DFT results

Sc2InN3 in C2/m | DFT (PBEsol) | shortest interatomic distance d_min: 2.199 Å
trigonal Ge₇C in P-3m1 | GFN1-xTB (tight binding) | near-Fermi-level density of states (DOS, window half-width ≈ 0.4 eV): 0.154 states/eV per atom
trigonal HgSiN₂ in P3m1 | DFT-LDA (remark: doubtful: it includes the strain energy of another functional's geometry) | formation enthalpy: -0.29 eV per atom
Ti₂CS MAX phase, substitutional Co on the Ti site, site fraction 1/16 | r2SCAN meta-GGA | near-Fermi-level density of states (DOS, window half-width ≈ 0.4 eV): 0.327 states/eV per atom | spin polarisation of the electronic states near the Fermi level: -3.95 % | total spin moment per cell: 1.885 Bohr magnetons | maximum local spin moment: 1.749 Bohr magnetons
tetragonal TiGeSb in P4/nmm | DFT (PBE) | near-Fermi-level density of states (DOS, window half-width ≈ 0.2 eV): 0.440 states/eV per atom
orthorhombic ZnSb, (001) surface plane, 12.3-Å-thick slab | DFT (PBE) | specific surface energy: 0.26 J/m^2
Li2MnCoAs2 in P-4m2, (001) surface, 6.2 Å film | DFT (PBE) (remark: doubtful) | work function φ: 2.87 eV
rhombohedral Ga₇As₄Sb₃ in R3, substitutional S on the As site (site 2 of 2), site fraction 1/8 | MACE-MPA-0 (machine-learned potential) | substitutional energy: -0.10 eV
trigonal ordered AlAs₀.₅P₀.₅ in P3m1, (11-20) surface plane, 11.9-Å-thick slab | DFT-LDA | CBM depth below vacuum: 4.02 eV
tetragonal AlBAs₂ in P-4m2 | PET-OMat-S (machine-learned potential) | G_H: 60.31 GPa | E_Hill: 148.0 GPa | Poisson's ratio (Voigt–Reuss–Hill average): 0.227 | longitudinal acoustic velocity (polycrystalline average): 6.384 km/s | v_t (polycrystal): 3.792 km/s | Debye characteristic temperature from elastic data: 472.1 K
Hf3ZrN4 in R-3m | PET-MAD-S 1.6 (machine-learned potential) | average volume per atom: 11.8 Å^3/atom
hexagonal SrCuSb in P6₃/mmc, substitutional Ge on the Sb site, site fraction 1/8 | DFT (PBEsol) | near-Fermi-level density of states (DOS, window half-width ≈ 0.4 eV): 0.154 states/eV per atom